Calculations on TaN (space group P-62m) with PBE yield a formation energy from the elements of -1.16 eV/atom. As measured, TaN (phase not stated) has a formation enthalpy of -252.4 kJ/mol (298 K).
With r²SCAN, we obtain for U2Si (space group Cmcm) a formation energy from the elements of -0.25 eV/atom.
Calculations on FeVSb2O8 (space group Imm2) (transition: Curie) with r2SCAN+U fit to orders yield a MFA Curie temperature from a fit to different magnetic orderings of 152 K, a θCW (fit to energies of magnetic configurations) of -212 K and a spin-wave bandwidth (total-energy mapping method) of 49 meV.
With HSE06, we obtain for BaNiP2 (space group Cmcm) a calculated band-gap energy of 1.35 eV.